Simulation summary

BiNbO4 [P-4m2]
functional: PBE
remark: doubtful
electron effective mass: 0.73 m0

Sc2InGa3N6 [Pm], -1% biaxial strain in the (001) plane
functional: PBEsol
electron effective mass: 0.23 m0

KCuHgI4 [P222]
functional: PBE
electron effective mass: 0.39 m0

ordered In0.5Al1.5O3 [Cm]
functional: RPBE
electron effective mass: 0.35 m0